* polar o-phase (Pca21) ZrO2 (001) film with 6 layers of metal ions and vacuum on both sides, polar c axis, in-plane lattice parameters relaxed, as-cut surface areas, clean surfaces, faces labeled by the as-cut polarization: LDA on r2SCAN+rVV10 geometries (remark: not checked against measurements; the film left that phase as it relaxed, and what it became depends on the search) slab energy in excess of the bulk crystal divided by the total area of both surfaces 1.152 J/m^2, energy above the bulk monoclinic (P21/c) polymorph 359.9 meV per cation, difference in vacuum energy level, positively poled face minus negatively poled face 0.01 eV